With r2SCAN+U+rVV10, we obtain for KTl2CuCl5 [I4cm] an absolute local spin moment on Cu including SOC of 0.53 μB.